Calculations on a Co dopant on an In site (CoIn) in InAlP2 (space group P-4m2) with r2SCAN yield a Bader charge of the Co atom (defect charge +1) of 0.50 e, a Bader charge of the Co atom (defect charge 0) of 0.60 e, a Bader charge of the Co atom (defect charge -1) of 0.66 e and a Bader charge of the Co atom (defect charge -2) of 0.45 e. With r2SCAN+rVV10, we obtain for the added Co atom (originally bonded to 4 Cl) carrying 1 THF on CoCl2(10-14) with one added CoCl2 unit (1.49 nm² cell) a Bader charge of the Co atom of 1.18 e, a total Bader charge of the ligands of 0.08 e, an outward displacement of the Co atom of 0.78 Å, a length of the Co atom's shortest bond to the surface of 2.25 Å and a number of the Co atom's remaining bonds to the surface of 2. Calculations on a Co dopant on a Bi site (CoBi) in rhombohedral Bi2Se3 with r2SCAN+rVV10 (remark: this charge state isn't settled) yield a Bader charge of the Co atom (defect charge 0) of 0.70 e.